[r²SCAN+rVV10] Si(001)-(2×1):H surface with SB steps of the rebonded type, bare only at the reaction site, reaction SiH4(g) → SiH3* + H* (dissociative adsorption; SiH3 goes to the Ge atom and H to the Si atom) at two neighbouring rebonded atoms at a step's foot (bare Si and bare Ge), 4.73 nm² cell: formed Si-Ge bond length in the final state (FS) = 2.37 Å, formed H-Si bond length in the final state (FS) = 1.49 Å